{"compound": "YAg5", "space_group": "F-43m", "system": "substitutional Pt impurity at the Ag site (Pt(Ag)) (6-fold site), sublattice concentration 1/20", "method": "LDA", "density of states within about 0.4 eV of the Fermi level [states/eV per atom]": 0.476}
{"compound": "TiCu2", "space_group": "Fd-3m", "system": "substitutional Mg impurity at the Ti site (Mg(Ti)), sublattice concentration 1/8", "method": "PBEsol+SOC", "density of states within about 0.4 eV of the Fermi level [states/eV per atom]": 1.016, "net spin moment of the cell [μB]": 10.89, "largest spin moment on one atom [μB]": 1.112, "largest orbital moment on one atom, in size [μB]": 0.013}
{"compound": "CaMg11Pd", "space_group": "C2/m", "system": "substitutional Cd impurity at the Mg site (Cd(Mg)) (next to 10 Mg), Cd doping level: 9.09%", "method": "SOGGA", "density of states within about 0.4 eV of the Fermi level [states/eV per atom]": 0.457}
{"compound": "Mg2RhAu", "space_group": "P4/mmm", "system": "neutral Rh vacancy (V(Rh)), supercell size: 32 atoms", "method": "mBEEF", "density of states within about 0.4 eV of the Fermi level [states/eV per atom]": 0.295}
{"compound": "ScNiZn4", "space_group": "Pmma", "system": "substitutional W impurity at the Sc site (W(Sc)), sublattice concentration 1/4", "method": "HISS", "density of states within about 0.4 eV of the Fermi level [states/eV per atom]": 0.286}
{"compound": "CuGeAsTe", "space_group": "R3m", "method": "PBEsol+D3(BJ)", "density of states within about 0.4 eV of the Fermi level [states/eV per atom]": 0.302}
{"compound": "NbRuIr2", "space_group": "P4/mmm", "system": "neutral Nb-on-Ru antisite, 32-atom cell", "method": "SOGGA", "density of states within about 0.4 eV of the Fermi level [states/eV per atom]": 0.708}
{"compound": "BaMg6Zn4", "space_group": "P-6m2", "system": "In substituting for Zn (8-fold site), 1 in 12", "method": "HISS", "density of states within about 0.4 eV of the Fermi level [states/eV per atom]": 0.327}